DFT results

[DFT (r2SCAN)] ScCu₃Ga₂ (P6/mmm) (remark: the magnetic order is undecided): net magnetic moment = 0.01 μB per atom
[DFT (r2SCAN)] V₄GaSnC₂ (P-6m2): formation energy = -0.46 eV per atom
[HSE06+D3] PbZrS₃ (Pnma): calculated band gap = 1.67 eV
[derived from the RPA on the volume (on r2SCAN's orbitals)] LiBaInBi2 (I-4m2): density by the RPA = 7.256 g/cm³